MoCp2Cl2 adsorbed on Mo(110) precovered with 9.1 NH per nm², in-plane cell area 1.75 nm²
functional: rev-vdW-DF2
remark: the layer rearranges into a higher form than its reference, and a lower one may exist; an adsorbed state may be short-lived; the layer has a lower arrangement that the search missed
shortest Cl–Mo bond length between adsorbate and surface: 2.61 Å
max. C-C bond length (adsorbate): 1.45 Å
r_max(Mo–C), adsorbate-internal bonds: 2.40 Å
r_max(Mo–Cl), adsorbate-internal bonds: 2.54 Å